DD-RSH-CAM run on t-zirconium(IV) oxide, substitutional Ce on the Zr site (Ce_Zr) (remark: less sure for a partly filled d or f shell; the carriers may be the host's own; a charge may not be stable; not checked against measurements) finished: (0/+2) level relative to the valence band maximum = 1.92 eV, (0/+2) level's depth below the conduction band minimum = 4.74 eV
transition-state theory on HSE06-D3(BJ)//r2SCAN+rVV10 run on α-cristobalite SiO₂(101) slab terminated with NH₂ at 4.9 groups/nm², (dimethylamino)trimethylsilane adsorbed, lateral cell area: 1.63 nm² (remark: not checked against measurements; the slab has a lower form; the surface is metastable, as it has a lower form) finished: activation energy of non-dissociative desorption at 250 °C (Arrhenius) = 0.60 eV, log10(k_des/s⁻¹) for molecular desorption at 150 °C = 9.9, log10(k_des/s⁻¹) for molecular desorption at 250 °C = 11.3, log10(k_des/s⁻¹) for molecular desorption at 350 °C = 12.2, log10(k_des/s⁻¹) for molecular desorption at 450 °C = 12.8
r2SCAN run on LiNbO3-type lithium metatantalate, substitutional Mo on the Ta site (Mo_Ta) finished: Bader charge of the Mo atom in charge state +1 = 2.91 e, Bader charge of the Mo atom in charge state 0 = 2.66 e, Bader charge of the Mo atom in charge state -1 = 2.37 e, Bader charge of the Mo atom in charge state -2 = 2.05 e
optB88-vdW//rev-vdW-DF2 run on dissociation of adsorbed CH₃CO into adsorbed CH₃C and O on Ir(111) (remark: not checked against measurements) finished: ΔEr (each adsorbed species calculated separately) = -0.13 eV
r2SCAN run on low-density a-InGaZnO₄ (ρ = 5.53 g/cm³), O atom (bonded to 1 In and 2 Ga; 3.79 Å from the defect) at an O vacancy holding two H (charge +2; as one H on metal and a hydroxyl; the missing O was bonded to 2 In, 1 Ga and 1 Zn; nearest metals Ga at 1.7 Å, Zn at 2.0 Å, In at 2.6 Å, In at 2.9 Å and Ga at 3.1 Å) (remark: such values missed their lab check; a learned potential made the glass) finished: ¹⁷O NMR quadrupolar coupling parameter C_Q = 5.50 MHz, asymmetry parameter of the nuclear quadrupole interaction = 0.78
r2SCAN ΔSCF run on amorphous 2:1:3 indium-gallium-zinc oxide, In atom (neighbours O at 1.99, 2.03, 2.10 and 2.13 Å; nearest metal Zn at 3.16 Å; 2.36 Å from the defect) at an O vacancy (charge +2; the missing O was bonded to 1 In, 1 Ga and 2 Zn; nearest metals Zn at 2.1 Å, Zn at 2.2 Å, In at 2.4 Å, Ga at 2.5 Å and In at 3.0 Å) (remark: not checked against measurements; a learned potential made the glass; without the cell's charged background, about 0.2 eV higher per unit of positive charge) finished: EB(In 3d) − ⟨EB(In 3d, defect-free film)⟩ = 0.06 eV
r2SCAN+rVV10 run on one Au atom on suspended single-layer 1H-MoS₂ containing one Mo vacancy, in its adsorbed configuration (remark: this method missed its lab check) finished: distance from the sheet's mid-plane = 0.59 angstrom
r2SCAN+rVV10 run on (2×1)-reconstructed Si(100) carrying one F on every dimer atom, etch step (*Ge)2SiF2 + F(g) → (*Ge)SiF3 + *Ge• (F• breaking the Si-Ge back bond, from the Si side; once the site has reacted with 1 F2; Ge in place of three of the site's Si neighbours), lateral cell area of 1.18 nm² (remark: this method missed its lab check on barriers; a barrierless path may exist; its electronic state is in doubt; semilocal DFT tends to lower or remove radicals' barriers; the path was followed in a higher electronic state; the saddle covers only a later part of the step) finished: transition-state energy relative to the initial state of the path = 0.03 eV, ΔETS (relative to the separated reactants) = -3.55 eV
B2GP-PLYP-D3(BJ)//ωB97X-D3(BJ) run on dissociative electron attachment to gas-phase ZrF₂(NH₂) yielding ZrF(NH₂)⁻ + F (remark: not checked against measurements) finished: thermochemical threshold Eth(0 K) = 6.26 eV
rev-vdW-DF2 run on Ta(CH3)3 adsorbed on Si-terminated TaSi2(10-12) (remark: the surface itself rearranges) finished: shortest Ta-Si distance (adsorbate Ta, surface Si) = 2.58 angstrom, shortest Ta-Ta bond length at the adsorbate/surface interface = 2.99 angstrom, shortest C-Ta distance (adsorbate C, surface Ta) = 2.52 angstrom, shortest H-Ta distance (adsorbate H, surface Ta) = 2.20 angstrom, length of the longest Ta-C bond within the adsorbed species = 2.26 angstrom
HSE06 on r2SCAN geometries run on am-Ga₂O₃, O atom (bonded to 4 Ga; to 3 Ga without the defect; 3.08 Å from the defect) at an O vacancy (charge 0; the missing O was bonded to 4 Ga; nearest metals Ga at 1.4 Å, Ga at 2.0 Å, Ga at 2.1 Å, Ga at 2.2 Å and Ga at 3.4 Å) (remark: such values missed their lab check; a learned potential made the glass) finished: ¹⁷O NMR quadrupolar coupling parameter C_Q = 4.10 MHz
HISS run on oxygen vacancy (V_O) close to the interface between amorphous Al₂O₃ and amorphous InGa₃Zn₂O₈, 1.7 Å into the amorphous InGa3Zn2O8 from interface 2, total charge +1, reaction: H in the O vacancy → the vacancy + H on a nearby anion (remark: one path at one site in one model; an end point may not be fully relaxed; not checked against measurements) finished: forward activation energy = 1.93 eV